Calculated properties

Crystal	Symmetry	Theory	Result
La4S7	I-42m	r²SCAN	imaginary dielectric function ε2 (interband only) at 0.5 eV 0.90; imaginary dielectric function ε2 (interband only) at 0.75 eV 0.28; imaginary dielectric function ε2 (interband only) at 1 eV 0.19; imaginary dielectric function ε2 (interband only) at 1.25 eV 0.27; imaginary dielectric function ε2 (interband only) at 1.5 eV 0.38; imaginary dielectric function ε2 (interband only) at 2 eV 0.54
Sn2CuAgTe4	Fmm2	r2SCAN+rVV10	optical absorption per unit volume of a small spherical particle in water between 400 and 700 nm 12 μm²/μm³; optical absorption per unit volume of a small spherical particle in water between 700 and 1350 nm 5.0 μm²/μm³
ordered K0.25Na0.5Li0.25H	Cmcm	r²SCAN	electron DOS effective mass 0.65 m_0; NC (300 K) 1.3e+19 cm^-3; energy distance from the lowest conduction band to the next 0.30 eV; effective mass (holes) 2.2 m_0; mh* (DOS) 4.0 m_0; 300 K effective density of valence-band states NV 2e+20 cm^-3
Cu3O2AsF6	C2/m	r2SCAN+rVV10	calculated energy gap Eg in the insulating spin channel 2.25 eV